Simulation summary

TiRu2 (Fd-3m) | HSE06 | frequency of the lowest Γ-point optical mode (negative values denote imaginary frequencies): -100.7 cm-1